DFT results

Crystal & Space group & Method & Offset ΔE$_{g}$ of the smallest direct gap above the bandgap at the PBE-1/2 level [eV] \\
\hline
Ac$_{2}$BaO$_{4}$ & P6$_{3}$/mmc, no. 194 & PBE-1/2 & 0.28 \\